Mo(110) with half a monolayer of O adsorbed at three-fold hollows in a (2×1) pattern, surface Mo atom (bonded to O and 10 Mo, and to N of the adsorbate; 1.0 Å below the adsorbate-free surface's top heavy atom) beside intact adsorbed 1,2,4-triazole, θ = 0.89 nm⁻² by r²SCAN on r²SCAN+rVV10 geometries -> Bader effective charge of molybdenum in the ground state 0.56 e, Bader atomic charge q(Mo) in the core-hole final state, hole charge counted 0.13 e